{"compound": "Al11 La1 Pd1", "space_group": "P1̄", "system": "neutral aluminum vacancy (V_Al) (next to 10 Al), 26 atoms per supercell", "method": "DFT-PBEsol", "D(E) averaged from about 0.4 eV below to about 0.4 eV above EF [states/eV per atom]": 0.435}